formula & space group & system & functional & remark & result & experiment \\
\hline
La1 Mn1 N1 Si1 & P4/nmm & manganese-site vanadium, 1 in every 8 substituted & r2SCAN & doubtful & density of states within about 0.4 eV of the Fermi level 0.443 states/eV per atom; spin polarisation near the Fermi level -20.16 %; net spin moment of the cell 13.98 μB; largest spin moment on one atom 3.291 μB & - \\
Mn15 N16 Ru1 & Im-3m & - & MS-PBEl & not the ground state & density of states within about 0.4 eV of the Fermi level 0.456 states/eV per atom; spin polarisation near the Fermi level 31.03 %; largest spin moment on one atom 3.528 μB & - \\
InCrO3 & R-3 & (0001) surface, 9.4 Å film & r2SCAN & - & surface energy 1.3 J/m² & - \\
Co1 La2 O12 Sr2 Te2 & R-3 & - & HSE06 & doubtful: two programs disagree under PBEsol & largest spin moment on one atom 2.707 μB & - \\
As1 Bi2 Sb1 Sc4 & P2/m & antimony-site sulfur (S_Sb), 1 in every 4 substituted & r2SCAN & - & density of states within about 0.4 eV of the Fermi level 0.244 states/eV per atom & - \\
RbVBr3 & - & (10-10) film, about 13 Å thick & HSE06 & - & ionization potential 4.4 eV & - \\
N5 Nb2 Ti2 Zr1 & I4mm & - & optB88-vdW & - & density of states within about 0.2 eV of the Fermi level 0.414 states/eV per atom & - \\
2H-WTe2 & P63/mmc & Se substituting for W, 12.5% Se & vdW-DF-C09 & - & theoretical gap between filled and empty levels 0.000 eV & - \\
B2 V2 Zr1 & I4/mmm & - & r2SCAN & doubtful: it includes the strain energy of another functional's geometry & energy of formation -0.7 eV per atom & - \\
Mn5Si3-type Y₅Si₃ & - & - & optB88-vdW & - & density of states within about 0.4 eV of the Fermi level 0.655 states/eV per atom & - \\
h-WO₃ & P6/mmm & tungsten-site silver (Ag_W), 1 in every 6 substituted & r2SCAN+rVV10 & doubtful: the moment doesn't fit the electron count, so bands are partly filled on this k-mesh & net spin moment of the cell 1.222 μB; largest spin moment on one atom 0.118 μB & - \\
Al1 Nb2 Ru4 Ti1 & R-3m & aluminum-site mercury (Hg_Al), 1 in every 4 substituted & PBEsol & - & substitution energy 2.3 eV & - \\
Sr2CuO2Cl & R-3m & F substituting for O, 1 in 8 & PBEsol+U+D3 & - & net spin moment of the cell 1 μB; largest spin moment on one atom 0.394 μB & - \\
AlB2-type HfB₂ & P6/mmm & neutral missing boron atom (V_B), 24-atom supercell & r2SCAN & - & density of states within about 0.4 eV of the Fermi level 0.225 states/eV per atom & - \\
Br1 H1 K2 O1(100) surface & P2₁/m & 19.0 Å thick & WC & - & ionization potential 4.5 eV & - \\
Cd4 Mg2 S3 Se2 Te1 & Cm & - & HSE06 & - & theoretical band gap 1.8 eV & - \\
Fe1 Mn1 Ti2 & P4/mmm & - & SevenNet-0 (machine-learned potential) & - & volume 13 Å³ per atom & - \\
chalcopyrite InGaSb₂ & - & - & HSE06 & - & theoretical widest gap near the Fermi level 0.450 eV; theoretical gap between filled and empty levels 0.450 eV & Ga0.5In0.5Sb (alloy, F-43m): band gap = 0.34 eV \\
Cr3 Pd7(110) surface & C2/m & 14.9 Å thick & PBEsol & not the ground state & work function 4.8 eV & - \\
In2 Pd2 Rh1 Sn1 Y3 & Amm2 & - & r2SCAN & - & volume 22 Å³ per atom & - \\
Be2 Hf1(11-20) surface & P6/mmm & 5.7 Å thick & r2SCAN+rVV10 & - & work function 4.4 eV & - \\
Ga6 Rh1 Sr1 & P4/mmm & - & LDA & - & density of states within about 0.4 eV of the Fermi level 0.348 states/eV per atom & - \\
CsNaSe & P4/nmm & neutral Na vacancy, 24-atom cell, from the pure elements & LAK & doubtful: it includes the strain energy of another functional's geometry & defect formation energy 2.9 eV & - \\
Bi2 Ca1 Mn2 & P-3m1 & manganese-site gallium (Ga_Mn), 1 in every 12 substituted & HSE06 & doubtful: the step to a band edge, which was taken from another method's bands, may not hold here & theoretical gap between filled and empty levels 0.000 eV & - \\
Se4 Te1 Zr1 & C2/m & free-standing 2D crystal, 1L & rev-vdW-DF2 & - & electron affinity 4.8 eV & - \\
BaInTeO6 & P312 & neutral In interstitial, 27-atom cell & PBEsol & - & largest shift of a host atom 0.347 Å & - \\
Ge2 Sc3 & R-3 & - & r2SCAN & - & density of states within about 0.4 eV of the Fermi level 0.645 states/eV per atom & - \\
Mg1 Pd2 Zr1 & Fm-3m & - & PBEsol & - & density of states within about 0.2 eV of the Fermi level 0.648 states/eV per atom; mean Fermi velocity 5.095 10⁵ m/s & - \\
As2 Hf1 P2 Ti3(11-20) surface & P3m1 & 8.9 Å thick & r2SCAN & - & work function 4.2 eV & - \\
MoPd3 & I4/mmm & (100) surface, 7.7 Å film & r2SCAN+rVV10 & - & work function 5.0 eV & - \\
Pd1 Sc6 Si2 & P-62m & - & r2SCAN+SOC & - & theoretical band gap 0.0 eV & - \\
Rb1 Te1 & Pbam & rubidium-site calcium (Ca_Rb), 1 in every 16 substituted & HSE06 & - & theoretical gap between filled and empty levels 0.133 eV; net spin moment of the cell 1 μB; largest spin moment on one atom 0.155 μB & - \\